| Crystal | System | Functional | Remark | Result |
|---|---|---|---|---|
| amorphous mixed oxide of indium, gallium and zinc in the atomic proportions 1:3:6 | Ga atom (bonded to 4 O; 3.77 Å from the defect) at an O vacancy (charge 0; the missing O was bonded to 1 Ga and 2 Zn; nearest metals Zn at 1.6 Å, Ga at 1.6 Å, Zn at 2.2 Å, Zn at 2.6 Å and Ga at 3.3 Å) | HSE06 on r2SCAN geometries | such values missed their lab check; a learned potential made the glass | quadrupole coupling C_Q of ⁷¹Ga -20.6 MHz |
| In-Zn-O in the amorphous phase (In:Zn at. ratio 1:1) | O atom (bonded to 3 In and 1 Zn; 2.90 Å from the defect) at an O vacancy (charge 0; the missing O was bonded to 3 In and 1 Zn; nearest metals In at 2.0 Å, In at 2.4 Å, Zn at 2.6 Å, In at 2.8 Å and Zn at 3.4 Å) | LAK on r2SCAN geometries | such values missed their lab check; a learned potential made the glass | quadrupole coupling C_Q of ¹⁷O -1.43 MHz |
| an extra Cl atom in amorphous WN | mean over cells, without zero-point energy | RPBE on rescaled r2SCAN geometries | not checked against measurements; a most stable site has a host atom moved to another place, and a lower one may have been missed; the glass itself settled at a site, which makes this unsure; leaves out a cell with no converged saddle; for H in metallic glasses such barriers are mostly above the measured ones; a learned potential made the glass | activation energy of diffusion 4.19 eV |
| bare C54-TiSi2(001) | Si atom (in C3H9Si; bonded to 3 C, and to Si of the surface) of reacted SiMe3Cl (split into C3H9Si (on Si and Ti) and Cl (on Ti)), coverage 0.64 per nm² | PBEsol ΔSCF on r2SCAN+rVV10 geometries | not checked against measurements; the thin slab distorts; the surface is metastable, as it has a lower form; other products may be lower | core-level Si 2p3/2 binding-energy shift (relative to Si bonded to 3 C and Cl in gaseous SiMe3Cl, after adding the adsorbate-free surface's work function) -2.94 eV |
| CH2CH* fragmentation step giving CH2* + CH* on an Pt(111) slab | - | r2SCAN+rVV10//rev-vdW-DF2 | the same calculation in rev-vdW-DF2 missed its lab check | activation barrier from the adsorbed reactant 1.53 eV |
| gas-phase reaction SiMe → Si + Me | - | CCSD(T)//PBE0-D3(BJ) | - | bond dissociation enthalpy at 298 K 284.2 kJ/mol |
| amorphous SiO2 with a surface OH concentration of 4.1 per nm² | reaction O-SiH(NMe2)2* → O-SiH(NMeCH2)* + HNMe2 (hydrogen transfer between ligands; following O-H* + SiH(NMe2)3 → O-SiH(NMe2)2* + HNMe2; the grafted Si is bonded to one O of the surface), cell cross-section 1.45 nm² parallel to the surface | ωB97M-V//r2SCAN+rVV10 with a CCSD(T) cluster correction | not checked against measurements; one patch of a glass that a learned potential made; other bonds change too | reverse barrier (from the adsorbed products) 1.18 eV; overall barrier (largest rise from any state to a later one, desorption included) 2.97 eV |
| rutile tin(IV) oxide | Vac(Sn) defect, charge -3, spin 1/2, about C1 symmetry, nucleus: Sn with 6 O at 1.94 to 2.10 Å, 4.74 Å from the atom with the most spin | HSE06 | - | net spin on the atom (in its Voronoi cell) 0.000 electrons |
| the reaction Ta(NH)F2* → TaNF2* + H* on N-terminated ε-TaN(10-11) | - | harmonic transition-state theory on r2SCAN+rVV10//rev-vdW-DF2 | the same calculation in rev-vdW-DF2 missed its lab check on barriers | log10 of the forward rate constant in s⁻¹ (200 °C) 4.2; log10 of the forward rate constant in s⁻¹ (300 °C) 5.8; log10 of the forward rate constant in s⁻¹ (400 °C) 6.9; log10 of the backward rate constant in s⁻¹ (300 °C, per site at unit coverages) -2.1 |
| gas-phase reaction Li(dmap) → Li + dmap | dmap: 1-dimethylamino-2-propoxo | a collision-limit estimate on CCSD(T)//PBE0-D3(BJ) | not checked against measurements | log10 of an upper bound on the high-pressure rate constant in s⁻¹ (200 °C) -30.3; log10 of an upper bound on the high-pressure rate constant in s⁻¹ (300 °C) -22.1; log10 of an upper bound on the high-pressure rate constant in s⁻¹ (400 °C) -16.3 |
| B2 YAg | geometry optimized at the r²SCAN level | r²SCAN | - | product ρλ of resistivity and mean free path (constant mean free path) 12.5 ×10⁻¹⁶ Ω m² |
| dissociative electron attachment to gas-phase MoO2(OH)2 forming OH⁻ and MoO2(OH) | - | B2GP-PLYP-D3(BJ)//ωB97X-D3(BJ) | not checked against measurements | thermochemical threshold energy at 0 K 2.95 eV |
| gas-phase reaction Pt(MeCp)Me3 + NH3 → PtMe3(NH2) + MeCpH | - | ωB97M(2)//PBE0-D3(BJ) | not checked against measurements; the saddle lies below the separated products; the barrier from the reactants' complex may be much higher | activation enthalpy at 298 K (one step, from separated reactants) 124.7 kJ/mol |
| RP-phase Sr4Ti3O10 with 1 Hf_Ti per 2 f.u. | fully relaxed, space group C2/m, axes of the ideal Ruddlesden-Popper cell with a ≤ b | PBEsol on r2SCAN+rVV10 geometries | not checked against measurements | mean Born effective charge of Hf along a 6.40 e; mean Born effective charge of Hf along b 6.40 e; mean Born effective charge of Hf along c 5.92 e; mean Born effective charge of O along a -3.03 e; mean Born effective charge of O along b -3.03 e; mean Born effective charge of O along c -2.88 e |
| P in place of one Al atom in the top plane of the Al/Ir-terminated IrAl(110) surface | - | rev-vdW-DF2 | this method missed its lab check on pure metals | substitution energy (P taken from gaseous PH3 minus 3/2 H2, Al returned to solid Al) 0.73 eV; segregation energy (from the like site 4.4 Å deep, negative if this site is favored) -1.70 eV |
| vacant O site near the boundary between non-crystalline Al2O3 and non-crystalline InGaZn4O7 | z = 0.4 Å into amorphous Al2O3, with z = 0 at interface 2 | r²SCAN | one site in one model; one charge is only metastable; a nearby site is lower; a lower state of another sort isn't counted; includes a wider rearrangement of the stack; an unsure charge correction; a lower structure may be missing; the same calculation in HSE06 missed its lab check | transition level above valence band of amorphous InGaZn4O7 (+2/+1) 2.62 eV; transition level above valence band of amorphous InGaZn4O7 (+2/0) 2.00 eV |